Computed values

Calculations on a surface W atom (bonded to H and 10 W, and to C of the adsorbate; level with the adsorbate-free surface's top heavy atom) beside intact adsorbed Pt(MeCp)Me3 on bare W(110) (coverage 0.88 per nm²) with r2SCAN ΔSCF on r2SCAN+rVV10 geometries (remark: its lab check passed, but had no case like this; partly dissociated, with a bond stretched by over 18%; at best metastable, as a reacted form is lower) yield a W 4f7/2 core-level binding energy (CLBE, Fermi-level reference, aligned to one measured peak) of 31.17 eV, an EB(W 4f7/2) − EB(substrate W 4f7/2) of -0.22 eV, a W 4f7/2 core-level shift excluding final-state screening, relative to the same line of the substrate of -0.09 eV and a W 4f7/2 final-state shift vs. the substrate line of -0.13 eV.

With PBEsol ΔSCF on r2SCAN+rVV10 geometries, we obtain for a W atom (in F5W; bonded to 5 F, and to 2 O of the surface) of the adsorbed product of the step O-H* + WF6 → O-WF5* + HF on La2O3(0001) (hexagonal, hydroxylated, 10.0 OH/nm²) (θ = 0.83 nm⁻²) (remark: its lab check passed, but had no case like this; one of several forms of this termination; the surface is metastable, as it has a lower form; its calibration, in a metal, may not carry over; the product may have lower forms; a little less sure, as it converged slowly; less sure for a transition metal in a compound) a W 4f7/2 BE (vs. E_vac of the adsorbate-free surface, one-point calibration to experiment) of 39.19 eV.

Calculations on a W atom (in F5W; bonded to 5 F, and to Co of the surface) of the adsorbed product of the step WF6 → WF5* + F* on adsorbate-free Co(0001) (θ = 1.19 nm⁻²) with r2SCAN ΔSCF on r2SCAN+rVV10 geometries (remark: its lab check passed, but had no case like this; its calibration, in a metal, may not carry over; the product may have lower forms; about the mean of a spin-split line; less sure for a transition metal in a compound) yield a W 4f7/2 core-level binding energy (CLBE, Fermi-level reference, aligned to one measured peak) of 33.57 eV.